According to r²SCAN, nitrogen at the [1-10] tilt Σ11 (113) symmetric coincidence-site-lattice grain boundary in FCC Cu (Γ = 1/0.85 atoms/nm²) (remark: this method missed its lab check) has a min E_seg vs. interstitial solute in bulk Cu (E_seg < 0: segregation favored) of -0.61 eV.

At the r²SCAN level, C at the coincidence interface of Cu(111) with Ti-terminated TiN(111) (substituting for Cu 0.2 Å from the interface plane, one solute atom per 0.66 nm², matched at 4:3 surface cells, rotated by 30°, TiN strained by -2.4% and -2.4%) (remark: not checked against measurements; an idealized interface, with no sites tried inside the TiN) shows a segregation energy with respect to the interstitial solute in bulk Cu (negative if bound) of -1.12 eV.

At the r²SCAN level, N at the coincidence-type interphase boundary between (111)-oriented Cu and (0001)-oriented, Ta-terminated trigonal Ta2N (1 solute per 0.72 nm², 13:9 surface unit cell match, twist angle 13.9°, Ta2N strain -1.2% and -1.2%) (remark: not checked against measurements; an idealized interface, with no sites tried inside the Ta2N) shows a min E_seg vs. interstitial solute in bulk Cu (E_seg < 0: segregation favored) of -2.63 eV.

According to RPBE, C segregant at the N-terminated Cu(111)/WC-type TaN(0001) coincidence interface (1 solute per 0.66 nm², 4:3 surface unit cell match, twist angle 30°, TaN strain -0.6% and -0.6%) (remark: not checked against measurements; an idealized interface, with no sites tried inside the TaN) has a min E_seg vs. interstitial solute in bulk Cu (E_seg < 0: segregation favored) of -0.32 eV.

At the r²SCAN level, O at the coincidence interface of Cu(111) with O-terminated α-Al2O3(0001) (energetically preferred interstitial site, solute coverage of one atom per 0.72 nm², surface unit cells matched 13:4, relative rotation 13.9°, -4.2% and -4.2% strain on Al2O3) (remark: not checked against measurements; an idealized interface, with no sites tried inside the Al2O3; the host has moments that may be an artifact) shows a segregation energy with respect to the interstitial solute in bulk Cu (negative if bound) of -1.32 eV.

According to RPBE+D4, oxygen at the coherent interface between copper (111) and bilayer hexagonal BN (1 solute per 0.66 nm², 1:1 surface unit cell match, twist angle 0°, BN strain 0.7% and 0.7%) (remark: not checked against measurements; an idealized interface, with no sites tried inside the BN) has a min E_seg vs. interstitial solute in bulk Cu (E_seg < 0: segregation favored) of -2.40 eV.

At the RPBE level, O at the Cu(111)/Ti(0001) coincidence interface (0.66 nm² of interface per solute atom, supercell with 4:3 surface cells, rotation angle 30°, in-plane strains in Ti of -0.6% and -0.6%) (remark: not checked against measurements; an idealized interface, with no sites tried inside the Ti) shows a min E_seg vs. interstitial solute in bulk Cu (E_seg < 0: segregation favored) of -4.52 eV.

According to r²SCAN, O at the Cu(111)/Ru(0001) coincidence interface (substituting on the most open Cu site, one solute atom per 0.72 nm², matched at 13:12 surface cells, rotated by 16.1°, Ru strained by -2.7% and -2.7%) (remark: not checked against measurements; an idealized interface, with no sites tried inside the Ru; the solute relaxes over 1 Å off that site) has a segregation energy with respect to the interstitial solute in bulk Cu (negative if bound) of -0.76 eV.

At the r²SCAN+rVV10 level, the Cu(111)/double-layer graphene coincidence interface containing B (substituting on the most open Cu site, one solute atom per 0.66 nm², matched at 12:13 surface cells, rotated by 16.1°, graphene strained by -1.5% and -1.5%) (remark: not checked against measurements; an idealized interface, with no sites tried inside the graphene) shows a segregation energy with respect to the interstitial solute in bulk Cu (negative if bound) of -0.33 eV.

According to r²SCAN, carbon at the coincidence-lattice interface of copper (111) with the (0001) face of β-phase Si3N4 (1 solute per 0.50 nm², 9:1 surface unit cell match, twist angle 0°, Si3N4 strain -0.3% and -0.3%) (remark: not checked against measurements; an idealized interface, with no sites tried inside the Si3N4) has a min E_seg vs. interstitial solute in bulk Cu (E_seg < 0: segregation favored) of -1.14 eV.

According to r²SCAN, interfacial H at coincident Cu(111)/w-AlN(0001) (Al-terminated) (energetically preferred interstitial site, solute coverage of one atom per 0.72 nm², surface unit cells matched 13:9, relative rotation 13.9°, -2.2% and -2.2% strain on AlN) (remark: not checked against measurements; an idealized interface, with no sites tried inside the AlN) has a segregation energy with respect to the interstitial solute in bulk Cu (negative if bound) of -0.34 eV.

According to GGA-PBEsol, C at the coincidence interface between Cu(111) and bcc Ta(110) (0.78 nm² of interface per solute atom, supercell with 14:10 surface cells, rotation angle 10.2°, in-plane strains in Ta of 3.1% and -2.7%) (remark: not checked against measurements; an idealized interface, with no sites tried inside the Ta) has a min E_seg vs. interstitial solute in bulk Cu (E_seg < 0: segregation favored) of -3.23 eV.